Calculated properties

Task: estimate the r2SCAN+rVV10 result for Ba2C3 (C2/m, no. 12).
Answer: formation energy -0.12 eV/atom

Q: What does r²SCAN give for Tl2Zn3Se4 (Ibam, no. 72)?
A: The formation energy is -0.67 eV/atom.